Calculated properties

A Ra dopant on a K site (Ra_K) in rhombohedral perovskite KNbO₃ (1 in every 7 substituted) was studied in r²SCAN+rVV10, where its substitutional energy equals -1.59 eV. Ni substituting for Ge in post-perovskite MgGeO3 in Cmcm (1 in 6) was studied in DFT (r2SCAN), where its substitutional energy equals 2.74 eV. Within SevenNet-l3i5 (machine-learned potential), a Li dopant on a Sn site (Li_Sn) in hexagonal Ti₃Sn (1 in every 6 substituted) is found to have a substitutional energy of 2.22 eV. Within DFT (r2SCAN), As substituting for Se (site 1 of 2) in Hg4SSe3 in Pmn21 (1 in 12) is found to have a substitutional energy of 1.34 eV. Within rev-vdW-DF2, S substituting for C (next to 6 V) in NbVC in P3m1 (1 in 12) (remark: doubtful: it includes the strain energy of another functional's geometry) is found to have a substitutional energy of -0.13 eV. Within PBEsol+D3(BJ), As substituting for S in AgCuHgGeS4 in I-4 (1 in 16) (remark: doubtful: it includes the strain energy of another functional's geometry) is found to have a substitutional energy of 1.53 eV. A Pb dopant on a Sn site (Pb_Sn) in hexagonal LaAg₂Sn in P6₃/mmc, no. 194 (1 in every 8 substituted) was studied in hybrid DFT (HSE06), where its substitutional energy equals 0.35 eV. Within optB88-vdW, a vanadium dopant on a Nb site in cubic NbNi₅ in F-43m, no. 216 (1 in every 4 substituted) (remark: doubtful: it includes the strain energy of another functional's geometry) is found to have a substitutional energy of 1.09 eV. Within DFT-LDA, a Zr dopant on a Ta site (Zr_Ta) in tetragonal Ta₄Mo₅ in I4/mmm, no. 139 (1 in every 12 substituted) (remark: doubtful: it includes the strain energy of another functional's geometry) is found to have a substitutional energy of 0.47 eV. N substituting for O (site 2 of 2) in Y3VO6 in R-3 (1 in 24) was studied in hybrid DFT (HSE06) (remark: doubtful: it includes the strain energy of another functional's geometry), where its substitutional energy equals 3.80 eV. Within hybrid DFT (HSE06), an Y dopant on an Au site (Y_Au) in tetragonal Nb₃Au₂ in I4/mmm, no. 139 (1 in every 10 substituted) is found to have a substitutional energy of 0.83 eV. A Ga dopant on a Hg site (Ga_Hg) (next to 2 Se and 2 Te) in monoclinic Cd₂Hg₄Se₃Te₃ in Cm, no. 8 (1 in every 12 substituted) was studied in SevenNet-0 (machine-learned potential), where its substitutional energy equals -0.65 eV. A C dopant on a Se site (C_Se) (site 1 of 2) in rhombohedral Pd₃CuSe₆ in R3, no. 146 (1 in every 24 substituted) was studied in r²SCAN+rVV10 (remark: doubtful: it includes the strain energy of another functional's geometry), where its substitutional energy equals 4.09 eV. Within DFT (PBEsol), Cd substituting for Pd (site 2 of 2) in D022 TaPd3 in I4/mmm (1 in 27) is found to have a substitutional energy of 1.19 eV. Within hybrid DFT (HSE06), a Zn dopant on an Al site (Zn_Al) in cubic VNi₂Al in Fm-3m, no. 225 (1 in every 8 substituted) (remark: doubtful: it includes the strain energy of another functional's geometry) is found to have a substitutional energy of 1.14 eV. Within PET-OMat-S (machine-learned potential), an As dopant on a Sn site (As_Sn) (site 2 of 8) in monoclinic Sn₈Ge₃Si₅ in Pm, no. 6 (1 in every 16 substituted) is found to have a substitutional energy of -0.04 eV.